First-principles data

Formula  Symmetry  System  Method  Remark  Specific surface energy [J/m2]
NaBaTaReO6  F-43m  (211) surface  PBEsol  -  1.43
TeO3  R-3c  (21-31) surface  r2SCAN+rVV10  -  1.54
FeRu(10$\bar{1}$2) surface  P6$_3$/mmc  -  r2SCAN  -  2.63
perovskite cerium tantalum nitride(121) surface  Pnma  -  r2SCAN  -  1.48
Cs$_5$AuSn$_4$(112) surface  I$\bar{4}$  -  r2SCAN  -  0.20
Ti2NbTc  Fm-3m  (311) surface  r2SCAN  -  2.07
NbWFe$_4$(0001) surface  P6$_3$mc  -  PBEsol  -  3.38
FeBrCl$_2$(201) surface  C2/c  -  r2SCAN+U+rVV10  -  0.14
RbNaHfTeO6  F-43m  (210) surface  r2SCAN+rVV10  may be polar  1.59
Fe$_6$SiP$_2$(20$\bar{2}$1) surface  P$\bar{6}$  -  r2SCAN  -  1.50
Tm$_3$B$_{49}$C$_7$(101) surface  P1  -  r2SCAN  may be polar  2.74
ZrTi$_3$CrMn$_3$Fe$_4$(11$\bar{2}$0) surface  R3m  -  r2SCAN  -  2.28
CdCr2SeS3  Imm2  (121) surface  r2SCAN  may be polar  0.80
ordered Mg$_{0.5}$Zn$_{0.5}$Mn(100) surface  Fm$\bar{3}$m  -  r2SCAN  -  1.14
MoAl$_5$(30$\bar{3}$4) surface  P6$_3$22  -  r2SCAN  -  1.72
NbMoMn$_4$InSn(113) surface  P4/mmm  -  r2SCAN  -  1.47
ZrNb3Mn6Fe2  P3m1  (01-12) surface  r2SCAN  -  2.41
CsRbKAuPb$_3$Sn(101) surface  Pmn2$_1$  differently terminated  r2SCAN+rVV10  may be polar  0.31
AuZn(100) surface  P2$_1$3  -  r2SCAN  -  0.85
FeMoF$_6$(211) surface  Imma  -  r2SCAN+U  -  0.54
MgPt$_7$(111) surface  Fm$\bar{3}$m  -  r2SCAN  -  1.63
Cu$_3$CdAs$_4$(101) surface  I$\bar{4}$2m  -  r2SCAN+rVV10  perhaps lowered by a distortion  0.22
Lu2Fe9Ga  P-6m2  (10-10) surface  r2SCAN  -  1.83
Sc2Pd3PtGa2  Pmc21  (112) surface  r2SCAN  -  1.42